Calculated properties

Task: estimate the r²SCAN+rVV10 result for UOSeBr (space group R3m).
Answer: m_e* in the ab plane 2.2 m_e

Task: estimate the r²SCAN+rVV10 result for triclinic C8H8BrNO4S (space group P-1, triclinic).
Answer: energy above the convex hull 256 meV/atom, cohesion energy 4.76 eV atom⁻¹ and volumetric mass density 2.04 g/cc